Simulation summary

We ran r²SCAN on La12AlGe5 (space group Immm) and found that its net magnetization is 0.04 Bohr magnetons per atom.

We ran r²SCAN on Ti2FeAs (space group P21/m) and found that its net magnetization is 0.00 Bohr magnetons per atom.